Simulation summary

1. La2PdAl6, (10-10) film, about 10 Å thick (on the ordered crystal's own axes), with Ga for the outermost Al: HSE06 hybrid DFT workfunction 3.05 eV
2. Sn4Ge4S3Se5 in Pm: HSE06 hybrid DFT calculated max. energy gap near EF 1.250 eV, calculated energy gap between occupied and unoccupied states 1.250 eV